First-principles data

Formula, Symmetry, Theory, Remark, Enthalpy of formation [eV/atom]
BaSr3Cd4Bi4S2, Amm2, r2SCAN, -, -0.74
Ba1 Ca3 Te4, "Cmmm, orthorhombic", LDA, doubtful: it includes the strain energy of another functional's geometry, -1.66